Computed values

MACE-MPA-0 (machine-learned potential) run on YInAl2O6 (R32) (remark: doubtful: the cell and its end members may not have kept one structure) finished: energy of mixing from YAlO3 and InAlO3 in the R-3c structure = 12.31 meV/atom